| Compound | Space group | Functional | Result | experiment |
|---|---|---|---|---|
| MnCoSb2 | P-3m1 | GGA-PBE | density ρ 7.90 g/cm^3; energy relative to competing phases 47 meV/atom; cohesive energy 3.66 eV atom⁻¹; density of states at the Fermi level 0.43 per eV per atom | - |
| BBa2O6Ru | P4bm, tetragonal | r²SCAN | density ρ 6.04 g/cm^3; energy relative to competing phases 33 meV/atom; cohesive energy 5.74 eV atom⁻¹ | - |
| CuS6 | C2, monoclinic | GGA-PBE | density ρ 1.62 g/cm^3; energy relative to competing phases 78 meV/atom; cohesive energy 3.10 eV atom⁻¹ | - |
| Mn12P7Th2 | P-6, hexagonal | r²SCAN | density ρ 7.29 g/cm^3; cohesive energy 4.25 eV atom⁻¹; density of states at the Fermi level 0.44 per eV per atom | - |
| SrZn2N2 | P-3m1 | r²SCAN | density ρ 6.10 g/cm^3; energy relative to competing phases -5 meV/atom; cohesive energy 3.29 eV atom⁻¹ | - |
| AuNiTe4 | P2/m, monoclinic | r²SCAN | density ρ 8.06 g/cm^3; energy relative to competing phases 25 meV/atom; cohesive energy 2.99 eV atom⁻¹; density of states at the Fermi level 0.49 per eV per atom | - |
| Li2MgSiO4 | I-4 | r²SCAN | density ρ 2.64 g/cm^3; energy relative to competing phases 23 meV/atom; cohesive energy 5.39 eV atom⁻¹ | - |
| LiMgGaH6 | P-1 | r²SCAN | density ρ 1.88 g/cm^3; cohesive energy 2.40 eV atom⁻¹ | - |
| Co4K3O8 | P4mm, tetragonal | r2SCAN+U | density ρ 3.52 g/cm^3; density of states at the Fermi level 0.25 per eV per atom | - |
| HgS3Sr2 | C2, monoclinic | r²SCAN | density ρ 4.79 g/cm^3; energy relative to competing phases 27 meV/atom; cohesive energy 3.86 eV atom⁻¹ | - |
| MoO6Sr3 | P2_1/c, monoclinic | GGA-PBE | density ρ 5.03 g/cm^3; energy relative to competing phases 9 meV/atom; cohesive energy 5.61 eV atom⁻¹ | - |
| Ir3ReRh2Ru2 | Cmmm, orthorhombic | GGA-PBE | density ρ 17.10 g/cm^3; energy relative to competing phases 32 meV/atom; cohesive energy 6.90 eV atom⁻¹; density of states at the Fermi level 1.00 per eV per atom | - |
| Ba2O6PdW | Fm-3m, cubic | r²SCAN | density ρ 7.78 g/cm^3; energy relative to competing phases 64 meV/atom; cohesive energy 5.73 eV atom⁻¹ | - |
| As2BeMg2 | P3m1, trigonal | r2SCAN+rVV10 | density ρ 3.58 g/cm^3; energy relative to competing phases 74 meV/atom; cohesive energy 3.27 eV atom⁻¹ | - |
| La2Os2S | P63/mmc | r2SCAN+rVV10 | density ρ 9.28 g/cm^3; energy relative to competing phases 53 meV/atom; cohesive energy 6.67 eV atom⁻¹; density of states at the Fermi level 0.90 per eV per atom | - |
| NiTi4BN4 | P4/nmm | r²SCAN | density ρ 5.61 g/cm^3; energy relative to competing phases 147 meV/atom; cohesive energy 6.37 eV atom⁻¹; density of states at the Fermi level 0.40 per eV per atom | - |
| O12Y4Zr3 | R3, rhombohedral | r²SCAN | density ρ 5.50 g/cm^3; energy relative to competing phases 36 meV/atom; cohesive energy 7.37 eV atom⁻¹ | - |
| Co3HPt | Pm-3m, cubic | r²SCAN | density ρ 12.45 g/cm^3; energy relative to competing phases 98 meV/atom; cohesive energy 4.43 eV atom⁻¹; density of states at the Fermi level 0.67 per eV per atom | - |
| Y4Sc2O9 | C2/m | GGA-PBE | density ρ 4.98 g/cm^3; energy relative to competing phases 44 meV/atom; cohesive energy 7.07 eV atom⁻¹ | - |
| CoS4Ti2 | C2/m, monoclinic | r²SCAN | density ρ 4.12 g/cm^3; energy relative to competing phases -4 meV/atom; cohesive energy 5.04 eV atom⁻¹; density of states at the Fermi level 0.38 per eV per atom | - |
| F7NiORu | C2/m, monoclinic | r2SCAN+U | density ρ 3.71 g/cm^3; energy relative to competing phases -11 meV/atom | - |
| Pd3Pb2S2 | Cmcm | r²SCAN | density ρ 8.93 g/cm^3; cohesive energy 3.89 eV atom⁻¹; density of states at the Fermi level 0.218 per eV per atom | Pd3Pb2S2 (laflammeite, monoclinic): density = 9.41 g/cm³ (natural mineral, calculated from X-ray cell) |
| Fe7NRh | P4_2/mmc, tetragonal | r²SCAN | density ρ 8.05 g/cm^3; energy relative to competing phases 29 meV/atom; cohesive energy 4.85 eV atom⁻¹; density of states at the Fermi level 0.41 per eV per atom | - |
| Cd2Ge2InN5 | C222_1, orthorhombic | r²SCAN | density ρ 6.81 g/cm^3; energy relative to competing phases 22 meV/atom; cohesive energy 3.71 eV atom⁻¹ | - |
| BeLuRh | P6_3/mmc, hexagonal | r²SCAN | density ρ 9.61 g/cm^3; cohesive energy 5.17 eV atom⁻¹; density of states at the Fermi level 0.554 per eV per atom | - |
| F6MgU | R-3, rhombohedral | r2SCAN+rVV10 | density ρ 5.47 g/cm^3; cohesive energy 5.55 eV atom⁻¹ | - |
| Ba3Fe2Mn2O8 | P-4, tetragonal | r²SCAN | density ρ 4.90 g/cm^3; cohesive energy 5.23 eV atom⁻¹ | - |
| europium orthosilicate (Eu2SiO4) | P-3m1, trigonal | r²SCAN | density ρ 6.42 g/cm^3; cohesive energy 6.04 eV atom⁻¹; density of states at the Fermi level 0.08 per eV per atom | Eu2SiO4 (monoclinic, P21/c): density = 6.67 g/cm³ (single crystal, 293 K) |
| F6KMnZn | Fddd, orthorhombic | r²SCAN | density ρ 3.65 g/cm^3; energy relative to competing phases 52 meV/atom; cohesive energy 4.02 eV atom⁻¹; density of states at the Fermi level 0.06 per eV per atom | - |
| EuO4Sr3 | C2/m, monoclinic | r²SCAN | density ρ 5.87 g/cm^3; energy relative to competing phases 16 meV/atom; cohesive energy 5.34 eV atom⁻¹; density of states at the Fermi level 0.18 per eV per atom | - |
| Cr3Na2O8Si2 | I4, tetragonal | r2SCAN+U | density ρ 3.49 g/cm^3; energy relative to competing phases 305 meV/atom | - |
| Li5Mn4O10 | P1, triclinic | r²SCAN | density ρ 4.14 g/cm^3; energy relative to competing phases 21 meV/atom; cohesive energy 4.79 eV atom⁻¹ | - |